DFT results

4H-SiC (P63mc), started as P63mc (form 2); GGA-PBEsol; total-energy difference E − E_P3m1 -0.63 meV per atom